{"compound": "Mg₂TlGaI₈ (magnesium thallium gallium iodide)", "space_group": "Cmmm", "method": "SevenNet-0 (machine-learned potential)", "remark": "doubtful: it relaxed to a cell whose proportions differ from the given one's by over 8%", "E_f [eV atom⁻¹]": -0.84}
{"compound": "H2TaNbO6", "space_group": "R-3", "method": "r2SCAN meta-GGA", "E_f [eV atom⁻¹]": -2.10}
{"compound": "Co₃Sn₃Si (cobalt tin silicide)", "space_group": "Cm", "method": "DFT (PBEsol)", "E_f [eV atom⁻¹]": -0.18}
{"compound": "VAs2", "space_group": "P6222", "method": "optB86b-vdW", "remark": "doubtful: it includes the strain energy of another functional's geometry", "E_f [eV atom⁻¹]": -0.02}
{"compound": "Pb₂SiC", "space_group": "Cm", "method": "DFT (PBEsol)", "E_f [eV atom⁻¹]": 0.50}
{"compound": "Ta₃O₂ (tantalum oxide)", "space_group": "Aem2", "method": "DFT (PBE)", "E_f [eV atom⁻¹]": -1.51}
{"compound": "Ga₃AlP₂As₂", "space_group": "Amm2", "method": "DFT (PBE)", "E_f [eV atom⁻¹]": -0.42}
{"compound": "Ga₅P₄As", "space_group": "R3m", "method": "DFT (PBEsol)", "E_f [eV atom⁻¹]": -0.38}
{"compound": "PbSnCO", "space_group": "P3m1", "method": "optB88-vdW", "E_f [eV atom⁻¹]": 0.01}
{"compound": "MnFePd6", "space_group": "P4/mmm", "method": "vdW-DF", "remark": "doubtful: it includes the strain energy of another functional's geometry", "E_f [eV atom⁻¹]": -0.12}
{"compound": "La-Cd-Ga compound LaCdGa", "space_group": "P6̄m2", "method": "SevenNet-0 (machine-learned potential)", "E_f [eV atom⁻¹]": -0.50}
{"compound": "Gd₃Pd₂Si₃ (gadolinium palladium silicide)", "space_group": "Cmcm", "method": "PBE+U", "E_f [eV atom⁻¹]": -0.90}
{"compound": "B1 YAs", "measured": "formation enthalpy -1.68 eV/atom (NaCl structure)", "method": "AM05", "E_f [eV atom⁻¹]": -1.55}
{"compound": "IrNiGe₂ (iridium nickel germanide)", "space_group": "P2₁/m", "method": "DFT (PBE)", "remark": "doubtful: it includes the strain energy of another functional's geometry", "E_f [eV atom⁻¹]": -0.32}
{"compound": "Heusler TiZr₂Al", "method": "PET-OMat-S (machine-learned potential)", "remark": "not the ground state", "E_f [eV atom⁻¹]": -0.15}
{"compound": "YRu₃AlSi (yttrium ruthenium aluminum silicide)", "space_group": "P6₃/mmc", "method": "MACE-MPA-0 (machine-learned potential)", "E_f [eV atom⁻¹]": -0.52}
{"compound": "Pt-Cu-Al compound PtCuAl₄", "space_group": "Cmmm", "method": "PET-MAD-S 1.6 (machine-learned potential)", "E_f [eV atom⁻¹]": -0.39}
{"compound": "SrCaHfNbO6", "space_group": "F-43m", "method": "DFT (PBEsol)", "E_f [eV atom⁻¹]": -3.14}
{"compound": "Hf₂ZrCN₂", "space_group": "I4/mmm", "method": "DFT (PBEsol)", "E_f [eV atom⁻¹]": -1.68}
{"compound": "Cu₃CSe", "space_group": "Amm2", "method": "PET-OMat-S (machine-learned potential)", "E_f [eV atom⁻¹]": 0.51}
{"compound": "HfTaCN", "space_group": "P4/mmm", "method": "r2SCAN meta-GGA", "remark": "doubtful: it includes the strain energy of another functional's geometry", "E_f [eV atom⁻¹]": -1.31}
{"compound": "Lu-Pd-Pb compound Lu₂Pd₂Pb", "space_group": "P4/mbm", "method": "r2SCAN+rVV10", "E_f [eV atom⁻¹]": -0.87}
{"compound": "Hf4ZrN5", "space_group": "R-3m", "method": "DFT (PBEsol)", "E_f [eV atom⁻¹]": -1.98}
{"compound": "Ru-Ir-Cu-Pt compound RuIrCuPt", "space_group": "P4mm", "method": "RPBE", "E_f [eV atom⁻¹]": -0.03}
{"compound": "Sr3Ti2NbO9", "space_group": "P4/mmm", "method": "SevenNet-l3i5 (machine-learned potential)", "E_f [eV atom⁻¹]": -3.02}
{"compound": "Ti₃VO₈ (titanium vanadium oxide)", "space_group": "C2/m", "method": "LAK", "remark": "doubtful: it includes the strain energy of another functional's geometry", "E_f [eV atom⁻¹]": -3.23}
{"compound": "CuCd₄As₃ (copper cadmium arsenide)", "space_group": "P6̄m2", "method": "AM05", "remark": "doubtful: it includes the strain energy of another functional's geometry", "E_f [eV atom⁻¹]": 0.16}
{"compound": "Ir₃Pb₂Se₂ (iridium lead selenide)", "space_group": "R3̄m", "method": "DFT (PBE)", "E_f [eV atom⁻¹]": 0.05}
{"compound": "CaIrO3-type Ga₂O₃", "measured": "Ga2O3 (monoclinic, C2/m): formation enthalpy -1089.1 kJ/mol (298 K)", "method": "DFT (PBE)", "remark": "doubtful: it includes the strain energy of another functional's geometry", "E_f [eV atom⁻¹]": -1.51}
{"compound": "Tl₂ZnTiS₄ (thallium zinc titanium sulfide)", "space_group": "C2/m", "method": "DFT (PBE)", "E_f [eV atom⁻¹]": -0.74}
{"compound": "YbTlSSe", "space_group": "R3m", "method": "MACE-MPA-0 (machine-learned potential)", "E_f [eV atom⁻¹]": -1.09}
{"compound": "Zn₄P₂S", "space_group": "P4/mmm", "method": "SevenNet-0 (machine-learned potential)", "E_f [eV atom⁻¹]": -0.04}